At the r2SCAN level, Ca2ZnGe [P21/m] shows an elastic constant C11 of 84.1 GPa, an elastic constant C12 of 27.7 GPa, an elastic constant C13 of 20.2 GPa, an elastic constant C22 of 92.4 GPa, an elastic constant C23 of 31.5 GPa and an elastic constant C33 of 65.2 GPa. At the r2SCAN level, tetragonal La2TiPt4Ge3 [P-4m2, no. 115] shows an elastic constant C11 of 202 GPa, an elastic constant C12 of 72.1 GPa, an elastic constant C13 of 125 GPa, an elastic constant C33 of 164 GPa, an elastic constant C44 of 44.4 GPa and an elastic constant C66 of 22.6 GPa. At the r2SCAN level, Sr2ZnO3 [Immm] shows an elastic constant C11 of 155 GPa, an elastic constant C12 of 48.6 GPa, an elastic constant C13 of 42.1 GPa, an elastic constant C22 of 177 GPa, an elastic constant C23 of 118 GPa and an elastic constant C33 of 203 GPa. According to r2SCAN+U, BaYFeO4 [Pnma] has an elastic constant C11 of 237 GPa, an elastic constant C12 of 72.9 GPa, an elastic constant C13 of 88.6 GPa, an elastic constant C22 of 298 GPa, an elastic constant C23 of 79.0 GPa and an elastic constant C33 of 249 GPa. According to r2SCAN, Sc3CrB7 [Cmcm] has an elastic constant C11 of 422 GPa, an elastic constant C12 of 75.1 GPa, an elastic constant C13 of 63.0 GPa, an elastic constant C22 of 378 GPa, an elastic constant C23 of 93.0 GPa and an elastic constant C33 of 474 GPa. According to r2SCAN+U, monoclinic La2ZnNiO6 [C2/m, no. 12] (remark: elastically unstable) has an elastic constant C11 of 298 GPa, an elastic constant C12 of 112 GPa, an elastic constant C13 of 123 GPa, an elastic constant C22 of 303 GPa, an elastic constant C23 of 115 GPa and an elastic constant C33 of 274 GPa. According to r2SCAN+rVV10, rhombohedral MgRh2Bi4 [R-3m, no. 166] has an elastic constant C11 of 110 GPa, an elastic constant C12 of 74.0 GPa, an elastic constant C13 of 66.1 GPa, an elastic constant C33 of 94.4 GPa, an elastic constant C44 of 38.4 GPa and an elastic constant C14 of -10.6 GPa. At the r2SCAN level, tetragonal Ba2CaMg [P4/mmm, no. 123] shows an elastic constant C11 of 22.1 GPa, an elastic constant C12 of 8.4 GPa, an elastic constant C13 of 12.3 GPa, an elastic constant C33 of 13.9 GPa, an elastic constant C44 of 14.1 GPa and an elastic constant C66 of 12.2 GPa. At the r2SCAN level, monoclinic Hf2ZrPd4P4 [Pm, no. 6] shows an elastic constant C11 of 196 GPa, an elastic constant C12 of 113 GPa, an elastic constant C13 of 103 GPa, an elastic constant C22 of 233 GPa, an elastic constant C23 of 120 GPa and an elastic constant C33 of 280 GPa. According to r2SCAN, monoclinic BaNdInO4 [P2_1/c, no. 14] has an elastic constant C46 of 0.3 GPa. At the r2SCAN level, AgAu2Zn2 [P4/mbm] shows an elastic constant C11 of 141 GPa, an elastic constant C12 of 103 GPa, an elastic constant C13 of 108 GPa, an elastic constant C33 of 170 GPa, an elastic constant C44 of 47.3 GPa and an elastic constant C66 of 20.4 GPa. At the r2SCAN+rVV10 level, hexagonal BaPtBi [P-6m2, no. 187] shows an elastic constant C11 of 109 GPa, an elastic constant C12 of 79.4 GPa, an elastic constant C13 of 33.0 GPa, an elastic constant C33 of 59.8 GPa and an elastic constant C44 of 22.9 GPa. According to r2SCAN+rVV10, monoclinic BaCaGeS4 [P2_1/m, no. 11] (remark: elastically unstable) has an elastic constant C46 of -4.7 GPa. At the r2SCAN level, orthorhombic Nb11Ru [Immm, no. 71] shows an elastic constant C11 of 229 GPa, an elastic constant C12 of 133 GPa, an elastic constant C13 of 191 GPa, an elastic constant C22 of 282 GPa, an elastic constant C23 of 141 GPa and an elastic constant C33 of 238 GPa. According to r2SCAN, triclinic BaLaF6 [P-1, no. 2] has an elastic constant C11 of 99.4 GPa, an elastic constant C12 of 52.0 GPa, an elastic constant C13 of 37.5 GPa, an elastic constant C22 of 113 GPa, an elastic constant C23 of 42.8 GPa and an elastic constant C33 of 99.2 GPa. According to r2SCAN, tetragonal Hf2MoAu [P4/mmm, no. 123] has an elastic constant C11 of 252 GPa, an elastic constant C12 of 131 GPa, an elastic constant C13 of 118 GPa, an elastic constant C33 of 212 GPa, an elastic constant C44 of 52.5 GPa and an elastic constant C66 of 45.3 GPa. According to r2SCAN, cubic AuSbS [P2_13, no. 198] (remark: elastically unstable) has an elastic constant C11 of 20.8 GPa, an elastic constant C12 of 94.1 GPa and an elastic constant C44 of 15.8 GPa. According to r2SCAN+U, monoclinic Ce(SO4)(OH) [P2_1/c, no. 14] has an elastic constant C11 of 130 GPa, an elastic constant C12 of 43.6 GPa, an elastic constant C13 of 74.6 GPa, an elastic constant C22 of 143 GPa, an elastic constant C23 of 60.7 GPa and an elastic constant C33 of 109 GPa. According to r2SCAN, triclinic CuRuF6 [P-1, no. 2] has an elastic constant C11 of 66.9 GPa, an elastic constant C12 of 6.4 GPa, an elastic constant C13 of 39.7 GPa, an elastic constant C22 of 42.6 GPa, an elastic constant C23 of 24.1 GPa and an elastic constant C33 of 90.7 GPa. According to r2SCAN+U, β-NaTiP2O7 has an elastic constant C46 of -17.3 GPa. According to r2SCAN, Ca3Ga [P21/m] has an elastic constant C46 of 2.9 GPa. At the r2SCAN+U level, monoclinic Ca2CoZrO6 [P2_1/c, no. 14] shows an elastic constant C11 of 287 GPa, an elastic constant C12 of 140 GPa, an elastic constant C13 of 109 GPa, an elastic constant C22 of 287 GPa, an elastic constant C23 of 109 GPa and an elastic constant C33 of 319 GPa. At the r2SCAN+rVV10 level, tetragonal LaOI [P4/nmm, no. 129] shows an elastic constant C11 of 110 GPa, an elastic constant C12 of 27.2 GPa, an elastic constant C13 of 17.4 GPa, an elastic constant C33 of 24.9 GPa, an elastic constant C44 of 15.9 GPa and an elastic constant C66 of 44.3 GPa. According to r2SCAN, Au2ZnAl2 [Pmmn] has an elastic constant C11 of 185 GPa, an elastic constant C12 of 75.6 GPa, an elastic constant C13 of 97.5 GPa, an elastic constant C22 of 180 GPa, an elastic constant C23 of 103 GPa and an elastic constant C33 of 143 GPa.